First-principles data

## single N2 molecule on suspended graphene with one H-terminated nanopore (one six-atom ring missing, one H on each of 6 rim atoms)
r2SCAN+rVV10 results
remark: r2SCAN+rVV10 missed its lab check on the few such cases measured
transition-state energy ETS for crossing the membrane, relative to the free gas: 1.83 eV
physical adsorption energy (negative = energetically favorable): -0.156 eV
activation barrier Ea for the physisorbed species to penetrate the sheet: 1.99 eV